DFT results

Calculations on CsTlCrGeBr6 (I4/m) with HSE06 yield a theoretical energy gap of 0.90 eV.
With r2SCANh, we obtain for FeRhO3 (P6_3/mmc) a theoretical energy gap of 1.69 eV.
With r2SCAN+rVV10, we obtain for AgGa2As (I4/mcm) a theoretical energy gap of 0.00 eV.
With r²SCAN, we obtain for Ga4AlAs5 (R3m) a theoretical energy gap of 1.13 eV. Measurements on Al0.2Ga0.8As (alloy, F-43m) find a band gap of 1.76 eV (film, low temperature, -400 mV bias, photocurrent onset).